Calculated properties

Task: estimate the RPBE on rescaled r²SCAN geometries result for a suspended (110)-oriented film, 0.99 nm in thickness, of tetragonal copper dialuminide [I4/mcm] (9-layer slab, Al-terminated on both sides, outermost Al–Al interlayer spacing 1.35 Å before relaxation, ordered N adlayer on the top surface at 4.9 atoms/nm², transport along [001] at 300 K) (remark: not checked against measurements).
Answer: ballistic conductance per unit width for a Fermi level shift of -0.2 eV 6.23 G₀/nm, ballistic conductance per unit width for a Fermi level shift of -0.1 eV 7.10 G₀/nm, ballistic conductance per unit width for a Fermi level shift of +0.1 eV 7.10 G₀/nm and ballistic conductance per unit width for a Fermi level shift of +0.2 eV 7.15 G₀/nm

Q: What does r2SCAN give for a free-standing 0.93 nm thick (100) film of Mo3Al [Pm-3n] (7 atomic layers, both faces Al/Mo-terminated, 300 K, current along the more conductive in-plane <100> axis) (remark: not checked against measurements)?
A: The width-normalised Sharvin conductance G_Sh/W is 7.70 G₀/nm, the conductance per unit cross-section in the ballistic limit is 0.643 ×10¹⁵ S/m², the specific ballistic conductance (G/A) divided by its bulk value is 1.12 and the bulk-normalized conductivity (CRTA, same τ as bulk) is 0.964.